First-principles data

1. tetragonal Ag2 Cu1 Sb1 Se4 (I-42m): r2SCAN+rVV10 atomic volume 25.3 Å^3/atom
2. tetragonal Cu4 O12 Si5 (I-4): hybrid DFT (HSE06) atomic volume 23.9 Å^3/atom